RPBE//rev-vdW-DF2 predicts that IrCl(CO)3 on O/Ir(111) at an O precoverage of 7.8 atoms/nm² (supercell area of 1.03 nm²) (remark: the same calculation in rev-vdW-DF2 missed its lab check on clean surfaces) has an adsorption energy E_ads (negative = bound) of -0.06 eV.

rev-vdW-DF2//r²SCAN+rVV10 predicts that WOCl4 precursor or reactant on an unpassivated monoclinic ZrO2(-111) surface (molecular adsorbate, areal density 0.75 nm⁻²) (remark: not checked against measurements; partly dissociated, with a bond stretched by over 18%) has an adsorption energy (negative if bound) of -2.67 eV.